RS-DDH predicts that CsAgCdSe₂ (I4̄m2) (same cell size and shape as CsAgCdTe₂) has an optical reflectivity at a wavelength of 589 nm of 18.10 %, a refractive index n (λ = 589 nm) of 2.459, an extinction coefficient at 589 nm of 0.209, a refractive index n (λ = 193 nm) of 2.262 and an extinction coefficient at 193 nm of 1.429.

PBEsol+DMFT gives Zr₂MoGe₂ (P4/mbm) ((100) plane strained biaxially by +2%) a maximum PM-phase persistent d-shell moment of 0.116 Bohr magnetons, a largest unscreened (instantaneous) d-shell local moment of 1.744 Bohr magnetons and a quasiparticle mass enhancement of 1.065.